First-principles data

NaLiRhO3 in C2/m was studied in r2SCAN, where its average Bader volume of Na equals 7.2 Å^3, its average Bader volume of Li equals 3.2 Å^3, its average Bader volume of Rh equals 11.0 Å^3 and its average Bader volume of O equals 13.0 Å^3.

K3Si(NO3)F6 in P63/mmc was studied in r2SCAN, where its average Bader volume of K equals 18.6 Å^3, its average Bader volume of Si equals 2.3 Å^3, its average Bader volume of N equals 5.7 Å^3, its average Bader volume of O equals 15.1 Å^3 and its average Bader volume of F equals 14.0 Å^3.

filled skutterudite LaFe4P12 was studied in r2SCAN, where its average Bader volume of La equals 17.9 Å^3, its average Bader volume of Fe equals 10.1 Å^3 and its average Bader volume of P equals 15.0 Å^3.

La2ZnGa10 in I4/mmm, No. 139 was studied in r2SCAN, where its average Bader volume of La equals 23.4 Å^3, its average Bader volume of Zn equals 15.3 Å^3 and its average Bader volume of Ga equals 19.5 Å^3.

Within r2SCAN, Y2Cr4Ga3C3 in C2/c, No. 15 is found to have an average Bader volume of Y of 13.9 Å^3, an average Bader volume of Cr of 10.5 Å^3, an average Bader volume of Ga of 19.4 Å^3 and an average Bader volume of C of 11.7 Å^3.

Sb5(PO4)6 in P1, No. 1 was studied in r2SCAN, where its average Bader volume of Sb equals 15.8 Å^3, its average Bader volume of P equals 2.8 Å^3 and its average Bader volume of O equals 15.9 Å^3.

Ti3Pd4Si4 in Immm, No. 71 was studied in r2SCAN, where its average Bader volume of Ti equals 11.0 Å^3, its average Bader volume of Pd equals 18.2 Å^3 and its average Bader volume of Si equals 14.8 Å^3.

K2Ac2NpS6 in C2/m, No. 12 was studied in r2SCAN+rVV10, where its average Bader volume of K equals 22.5 Å^3, its average Bader volume of Ac equals 25.3 Å^3, its average Bader volume of Np equals 19.5 Å^3 and its average Bader volume of S equals 37.0 Å^3.